1. ordered Mg0.2Cd0.4Zn0.4Te (I-4m2, tetragonal): r2SCAN meta-GGA electron effective mass 0.12 electron masses
2. CsLi2Sb (Amm2): DFT (PBEsol) electron effective mass 0.23 electron masses
3. Rb3AlGa2Bi3H3 (R3, rhombohedral): HSE06 hybrid DFT electron effective mass 0.04 electron masses
4. MgZn5SSe5 (Cm, monoclinic): DFT-LDA electron effective mass 0.09 electron masses
5. SnHfGe2O7 (C2, monoclinic): DFT (PBEsol) electron effective mass 1.78 electron masses
6. Rb4ZnP2 (R-3m): r2SCAN+SOC electron effective mass 0.29 electron masses
7. GaB2NP2 (P3m1, trigonal): SCAN electron effective mass 0.24 electron masses
8. Sn4GeTe5 (I4): r2SCAN meta-GGA electron effective mass 0.19 electron masses
9. MgHg2S3 (P3m1): TASK electron effective mass 0.16 electron masses
10. Sc5CuS8 (F-43m, cubic): DFT (PBEsol) electron effective mass 0.57 electron masses
11. ordered Sn0.5Ge0.1Si0.4 (Imm2, orthorhombic): r2SCAN meta-GGA electron effective mass 0.14 electron masses
12. Li5AuO2Te (P4/mmm, tetragonal): TASK electron effective mass 0.55 electron masses
13. ordered MoOBr3.5Cl0.5 (P1, triclinic): r2SCAN+rVV10 electron effective mass 0.90 electron masses
14. KCaCoH6 (F-43m, cubic): DFT-LDA electron effective mass 0.75 electron masses
15. GaBiCl6 (P312): rVV10 electron effective mass 0.80 electron masses
16. Al2STe2 (Imm2, orthorhombic): LMBJ electron effective mass 0.39 electron masses
17. TiSi5C6 (P3m1, trigonal): DFT (PBEsol) electron effective mass 0.51 electron masses
18. Ca2Zn3S4Se (I-4m2, tetragonal): HSE06 hybrid DFT electron effective mass 0.27 electron masses
19. LiGaSe2 (P-4m2): PBEsol+SOC electron effective mass 0.16 electron masses
20. Li2Mg2TlGaO6 (C2): optB86b-vdW electron effective mass 0.31 electron masses
21. Na5CuO4 (C2/m, monoclinic): r2SCAN-L electron effective mass 1.55 electron masses
22. ScGaAlN3 (Imm2, orthorhombic): r2SCAN meta-GGA electron effective mass 0.52 electron masses
23. ordered Cs0.5K0.5MgSb0.5As0.5 (Imm2, orthorhombic): DFT (PBEsol) electron effective mass 0.14 electron masses
24. half-Heusler TiNiGe (F-43m): DFT (PBEsol) electron effective mass 0.88 electron masses
25. Mg2WO5 (Cmcm, orthorhombic): rMS-RPBEl electron effective mass 1.33 electron masses
26. LaYMo2N6 (Amm2, orthorhombic): r2SCAN meta-GGA electron effective mass 1.20 electron masses
27. LuScCu2O4 (P-3m1, trigonal): r2SCAN meta-GGA electron effective mass 0.96 electron masses
28. Cu3NbSeTe3 (R3m, rhombohedral): PBEsol+U electron effective mass 0.95 electron masses
29. InAl4GaN6 (Cm, monoclinic): r2SCAN+D3(BJ) electron effective mass 0.29 electron masses
30. BiSbS2F2 (Pmn21, orthorhombic): r2SCAN+D3(BJ)-ATM+SOC electron effective mass 0.56 electron masses
31. ordered Li2S0.5Se0.5 (R-3m, rhombohedral): r2SCAN meta-GGA electron effective mass 0.38 electron masses
32. BeCdSn2P4 (I-4, tetragonal): DFT-LDA (remark: doubtful) electron effective mass 0.24 electron masses